compound  symmetry  method  calculated band-gap energy [eV]
ScGeSb  P4/nmm, tetragonal  SCAN  0.0